First-principles data

a bilayer of WSiGeN4 (N-Si-N-W-N-Ge-N from the bottom) on WSi2N4 in AbBcBbA AbBcBbA stacking, sites lettered from the bottom, anions in capitals, strained to a common lattice by HSE06-D3(BJ) on r2SCAN+rVV10 geometries (remark: not checked against measurements; sensitive to the layer spacing, which this method didn't relax) → energy relative to AbBcBbA BcCaCcB stacking 94.14 meV per unit cell